BN (boron nitride) [F-43m, No. 216], bismuth incorporated on the boron sublattice | HSE06 hybrid DFT | minimum Bi–N interatomic distance in charge state +2: 1.91 Å | off-center distance of the Bi dopant, charge state +2: 0.01 Å | minimum Bi–N interatomic distance in charge state +1: 1.97 Å | off-center distance of the Bi dopant, charge state +1: 0.00 Å | minimum Bi–N interatomic distance in charge state 0: 2.02 Å | off-center distance of the Bi dopant, charge state 0: 0.02 Å
Si2CN4 (silicon carbodiimide nitride) [Aea2, No. 41], bismuth incorporated on the silicon sublattice | r2SCAN meta-GGA | minimum Bi–N interatomic distance in charge state +1: 2.10 Å | off-center distance of the Bi dopant, charge state +1: 0.46 Å | minimum Bi–N interatomic distance in charge state 0: 2.13 Å | off-center distance of the Bi dopant, charge state 0: 0.72 Å | minimum Bi–N interatomic distance in charge state -1: 2.20 Å | off-center distance of the Bi dopant, charge state -1: 0.80 Å